Calculated properties

compound, space group, case, method, remark, result
ordered K₀.₅Na₀.₅C(010) surface, Pnma, 13.6 Å thick layer, r2SCAN meta-GGA, -, surface energy σ 0.48 J m-2
CoCu₂Al₄(100) surface, C2/m, 12.5 Å thick layer, EAM (force field), -, surface energy σ 1.34 J m-2
Bi₃InSb₂Te₉, -, 2D sheet, HSE06 hybrid DFT, -, calculated largest Eg near the Fermi energy 1.065 eV; calculated highest occupied to lowest unoccupied eigenvalue gap 1.065 eV
RhPt2Ni2Al5, -, "(110) film, about 8 Å thick (on the ordered crystal's own axes), with Co for the outermost Pt", r2SCAN meta-GGA, -, total magnetic moment per atom 0.13 μB/atom
rhombohedral BiAlO3, R3c, "V substituting for Al, 7.14% V", DFT-LDA, -, total spin magnetic moment of the cell 2 μB; maximum spin magnetic moment on a single atom 1.930 μB
ScHf4Zn5, P4/mmm, "(110) surface, 4.6 Å film", DFT (PBEsol), -, surface energy σ 1.87 J m-2
Ag₂CuAu₃I₈, C2, -, r2SCAN meta-GGA, -, average bond length from Cu to its 4 closest atoms 2.587 Å; average bond length from Au to its 4 closest atoms 2.757 Å
ScAuIn, P6̄2m, "V_Au⁰ (next to 3 In and 6 Sc), 27-atom host supercell, chemical potentials taken from the elemental phases", r²SCAN+SOC, doubtful: it includes the strain energy of another functional's geometry, E_form 2.39 eV
HfZrVS₆, R3, "v_Hf⁰, supercell size: 36 atoms", rVV10, "doubtful: the average over energy may be far from the value at the Fermi level itself, and can even change the other way", DOS within ~0.4 eV of EF 0.244 states/eV per atom
Ca2Pd2Ge, C2/c, "(010) surface, 11.2 Å film", HSE06 hybrid DFT, doubtful: it includes the strain energy of another functional's geometry, surface energy σ 0.97 J m-2
PaCl4, I41/amd, "(001) surface, 11.2 Å film", DFT (PBEsol), -, maximum spin magnetic moment on a single atom 0.981 μB
ZrHf₄Co, P4/mmm, -, r2SCAN meta-GGA, -, DOS within ~0.4 eV of EF 1.107 states/eV per atom
BaCaIrGa(112̄0) surface, R3m, 6.5 Å thick layer, r2SCAN meta-GGA, -, electron work function 2.67 eV
SnGe₁₁, Pm, "V_Ge⁰ (site 2 of 11), supercell size: 24 atoms", HSE06 hybrid DFT, doubtful: a label or description may not fit the structure that was computed, DOS within ~0.4 eV of EF 0.127 states/eV per atom
CaPd₄Ga₆, P6̄m2, "Pt_Pd (9-fold site), 1 of 12 replaced", r2SCAN meta-GGA, -, substitution energy -0.45 eV
CuBi, -, "In_Bi (11-fold site) in a sheet, 1 of 16 replaced", vdW-DF3-opt1, doubtful: it includes the strain energy of another functional's geometry, substitution energy 0.12 eV